We ran r2SCAN+U+rVV10 on CrSi4O11 (P2_1, no. 4) and found that its net spin moment is 0.00 Bohr magnetons per atom.
When YCo4Si2 (P42/mnm) is calculated with r2SCAN (remark: the magnetic order is undecided), the net spin moment is 0.79 Bohr magnetons per atom.